First-principles data

Ga3Al3P2As4 (P3m1), substitutional titanium impurity at the gallium site (site 3 of 3), sublattice concentration 1/9 by WC -> maximum atom-resolved spin moment 0.603 Bohr magnetons
MnBiSbTe4 (R3m), 2D form, 2-layer stack by SCAN -> maximum atom-resolved spin moment 4.309 Bohr magnetons